formula & symmetry & system & functional & result \\
\hline
Sn$_{4}$Au$_{3}$Ba$_{2}$As & No. 115 & - & SG4 & electronic DOS in a window of about ±0.4 eV centered on the Fermi energy 0.404 states/eV per atom \\
Ga$_{2}$Pd$_{5}$Ba & No. 71 & Pt dopant on a Pd site (9-fold site), 1/20 substitution & DFT-PBEsol & electronic DOS in a window of about ±0.4 eV centered on the Fermi energy 0.325 states/eV per atom \\
NbSrO$_{3}$ & No. 166 & - & DFT-r2SCAN & electronic DOS in a window of about ±0.4 eV centered on the Fermi energy 0.241 states/eV per atom \\
HfTiMoSi6 & P2 & - & HSEsol & electronic DOS in a window of about ±0.4 eV centered on the Fermi energy 0.218 states/eV per atom \\
Zn$_{2}$Pd$_{5}$Si & No. 55 & - & r²SCAN+D3(BJ) & electronic DOS in a window of about ±0.4 eV centered on the Fermi energy 0.266 states/eV per atom \\
PtAu3 & Pmm2 & Ni substituting for Au (site 1 of 3), 1 in 24 & DFT-HSE06 & electronic DOS in a window of about ±0.4 eV centered on the Fermi energy 0.344 states/eV per atom \\
AlMoW$_{2}$ & No. 131 & Cd dopant on an Al site, 1/8 substitution & r²SCAN+SOC & electronic DOS in a window of about ±0.4 eV centered on the Fermi energy 0.381 states/eV per atom \\
Nb$_{8}$Ti$_{2}$Ge$_{3}$Si$_{3}$ & No. 1 & neutral Ti-on-Si antisite defect (site 1 of 2), supercell size: 32 atoms & r²SCAN+D3(BJ)-ATM+SOC & electronic DOS in a window of about ±0.4 eV centered on the Fermi energy 0.642 states/eV per atom \\
Hf$_{3}$Si & No. 139 & neutral Hf vacancy defect (site 1 of 2), supercell size: 36 atoms & vdW-DF-C09 & electronic DOS in a window of about ±0.4 eV centered on the Fermi energy 0.840 states/eV per atom \\
ZrNi2Zn3 & P6/mmm & neutral Ni-on-Zn antisite, 36-atom cell & DFT-HSE06 & electronic DOS in a window of about ±0.4 eV centered on the Fermi energy 0.461 states/eV per atom \\
Ni5Cu3In4 & P2/m & neutral Cu vacancy (next to 4 In and 8 Ni), 24-atom cell & r²SCAN+SOC & electronic DOS in a window of about ±0.4 eV centered on the Fermi energy 0.517 states/eV per atom \\
VTa$_{4}$Ge$_{3}$ & No. 15 & neutral Ge vacancy defect (next to 2 Ge and 8 Ta), supercell size: 32 atoms & r²SCAN+SOC & electronic DOS in a window of about ±0.4 eV centered on the Fermi energy 0.503 states/eV per atom \\
Ga$_{4}$ZnIr$_{3}$Ca$_{2}$ & No. 115 & Hg dopant on a Ga site (site 2 of 3), 1/16 substitution & DFT-r2SCAN & electronic DOS in a window of about ±0.4 eV centered on the Fermi energy 0.429 states/eV per atom \\
W2N & P63/mmc & neutral W vacancy, 24-atom cell & DFT-PBEsol & electronic DOS in a window of about ±0.4 eV centered on the Fermi energy 0.536 states/eV per atom \\
ZrCo4Pd & F-43m & Pt substituting for Co, 1 in 16 & AM05 & electronic DOS in a window of about ±0.4 eV centered on the Fermi energy 1.299 states/eV per atom; degree of spin polarisation around E$_{F}$ -65.64 %; total spin moment m$_{s}$ of the cell 20.66 μ_B; highest spin moment of any atom 1.420 μ_B \\
Ge7Si5C4 & P1 & - & HISS & electronic DOS in a window of about ±0.4 eV centered on the Fermi energy 0.083 states/eV per atom \\